We ran r2SCAN+rVV10 on Ca₂CdMgP₄Sr₂ (No. 8) (remark: doubtful: it includes the strain energy of another functional's geometry) and found that its energy of mixing from SrCaMgP2 and SrCaCdP2 in the Cmc21 structure is 0.078 meV/atom.